PET-OMat-S (machine-learned potential) predicts that ScPtCuSn (space group F-43m, No. 216) (remark: without LO-TO splitting) has a highest zone-center phonon frequency of 209 cm-1.